Calculated properties

A neutral Ru(Be) center (site 1 of 2) in Be2Ru (P6_3/mmc) (36-site supercell) was studied in GGA-PBEsol, where its density of states within about 0.4 eV of the Fermi level equals 0.637 states/eV per atom.